Computed values

TaMoCo6 (P4/mmm) by EAM (force field) → C<sub>44</sub> 109.0 GPa, polycrystalline Poisson's ratio ν (Hill average) 0.363, v<sub>L</sub> (polycrystal) 4.914 km s⁻¹, transverse elastic wave velocity in the polycrystal 2.277 km s⁻¹, Θ<sub>D</sub> (elastic) 331.1 K
AgCuAl<sub>2</sub> (P-6m2, No. 187) by EAM (force field) (remark: doubtful: it relaxed to a cell whose proportions differ from the given one's by over 8%) → C<sub>44</sub> 21.38 GPa, polycrystalline Poisson's ratio ν (Hill average) 0.371, v<sub>L</sub> (polycrystal) 4.869 km s⁻¹, transverse elastic wave velocity in the polycrystal 2.206 km s⁻¹, Θ<sub>D</sub> (elastic) 296.3 K
MnNiC2O6 (R-3) by PET-OMat-S (machine-learned potential) → C<sub>44</sub> 43.66 GPa, polycrystalline Poisson's ratio ν (Hill average) 0.291, v<sub>L</sub> (polycrystal) 6.823 km s⁻¹, transverse elastic wave velocity in the polycrystal 3.701 km s⁻¹, Θ<sub>D</sub> (elastic) 570.0 K
Y<sub>3</sub>Sc<sub>2</sub>N<sub>5</sub> (R-3m, No. 166) by PBEsol → C<sub>44</sub> 136.9 GPa
SiGe (R-3m) by GFN1-xTB (tight binding) → C<sub>44</sub> 34.12 GPa
Li<sub>2</sub>FeP<sub>2</sub>Se<sub>6</sub> (P312, No. 149) by PET-OMat-S (machine-learned potential) → C<sub>44</sub> 11.51 GPa, polycrystalline Poisson's ratio ν (Hill average) 0.271, v<sub>L</sub> (polycrystal) 3.708 km s⁻¹, transverse elastic wave velocity in the polycrystal 2.078 km s⁻¹, Θ<sub>D</sub> (elastic) 244.8 K
rhombohedral ordered Al₀.₅In₀.₅GaO₃ (#146) by MACE-MPA-0 (machine-learned potential) → C<sub>44</sub> 72.33 GPa, polycrystalline Poisson's ratio ν (Hill average) 0.307, v<sub>L</sub> (polycrystal) 7.014 km s⁻¹, transverse elastic wave velocity in the polycrystal 3.704 km s⁻¹, Θ<sub>D</sub> (elastic) 564.8 K
InBSb2 (R3m) by PET-OMAD-S (machine-learned potential) → C<sub>44</sub> 25.35 GPa
In<sub>3</sub>P<sub>2</sub>As (P3m1, No. 156) by PBE → C<sub>44</sub> 25.28 GPa, polycrystalline Poisson's ratio ν (Hill average) 0.279, hardness (Vickers, empirical estimate) 4.318 GPa, v<sub>L</sub> (polycrystal) 4.383 km s⁻¹, transverse elastic wave velocity in the polycrystal 2.428 km s⁻¹, Θ<sub>D</sub> (elastic) 266.9 K
Pb2HfZrO6 (P4/mmm) by MACE-MPA-0 (machine-learned potential) → C<sub>44</sub> 65.86 GPa, polycrystalline Poisson's ratio ν (Hill average) 0.293, v<sub>L</sub> (polycrystal) 5.548 km s⁻¹, transverse elastic wave velocity in the polycrystal 3.004 km s⁻¹, Θ<sub>D</sub> (elastic) 408.1 K
CrMoN2 (P3m1) by MACE-MPA-0 (machine-learned potential) → C<sub>44</sub> 158.5 GPa, polycrystalline Poisson's ratio ν (Hill average) 0.297, v<sub>L</sub> (polycrystal) 8.682 km s⁻¹, transverse elastic wave velocity in the polycrystal 4.663 km s⁻¹, Θ<sub>D</sub> (elastic) 737.9 K
YScInN<sub>3</sub> (P3m1, No. 156) by SevenNet-l3i5 (machine-learned potential) → C<sub>44</sub> 78.30 GPa
lonsdaleite-type tin by GFN1-xTB (tight binding) → C<sub>44</sub> 17.69 GPa
Ba<sub>2</sub>MnVO<sub>6</sub> (P4/mmm, No. 123) by MACE-MPA-0 (machine-learned potential) → C<sub>44</sub> 81.83 GPa
GePbCSn (P-4m2, No. 115) by PET-OMat-S (machine-learned potential) → C<sub>44</sub> 32.28 GPa
Mg2GeZnO4 (P4mm) by SevenNet-l3i5 (machine-learned potential) → C<sub>44</sub> 1.14 GPa, polycrystalline Poisson's ratio ν (Hill average) 0.291
Cu<sub>2</sub>HgBr<sub>4</sub> (I-42m, No. 121) by LDA → C<sub>44</sub> 8.01 GPa, polycrystalline Poisson's ratio ν (Hill average) 0.363, v<sub>L</sub> (polycrystal) 2.410 km s⁻¹, transverse elastic wave velocity in the polycrystal 1.119 km s⁻¹, Θ<sub>D</sub> (elastic) 128.4 K
Fe<sub>2</sub>PtNi (P4mm, No. 99) by MACE-MPA-0 (machine-learned potential) → C<sub>44</sub> 114.2 GPa
K<sub>4</sub>TiSe<sub>4</sub> (P-43m, No. 215) by PBEsol → C<sub>44</sub> 6.95 GPa
PbHgS<sub>2</sub> (P3m1, No. 156) by WC → C<sub>44</sub> -32.00 GPa
Hg<sub>2</sub>PbP<sub>2</sub> (P-4m2, No. 115) by PET-MAD-S 1.6 (machine-learned potential) → C<sub>44</sub> 9.60 GPa
KVO<sub>2</sub> (P4/mmm, No. 123) by MACE-MPA-0 (machine-learned potential) → C<sub>44</sub> 68.01 GPa, polycrystalline Poisson's ratio ν (Hill average) 0.239, v<sub>L</sub> (polycrystal) 7.313 km s⁻¹, transverse elastic wave velocity in the polycrystal 4.281 km s⁻¹, Θ<sub>D</sub> (elastic) 599.8 K
In<sub>2</sub>PSb (P3m1, No. 156) by PBEsol → C<sub>44</sub> 21.12 GPa, polycrystalline Poisson's ratio ν (Hill average) 0.302, hardness (Vickers, empirical estimate) 3.543 GPa, v<sub>L</sub> (polycrystal) 3.943 km s⁻¹, transverse elastic wave velocity in the polycrystal 2.100 km s⁻¹, Θ<sub>D</sub> (elastic) 225.2 K
Li2Cu2MoS4 (I-42m) by PET-OMat-S (machine-learned potential) → C<sub>44</sub> 22.93 GPa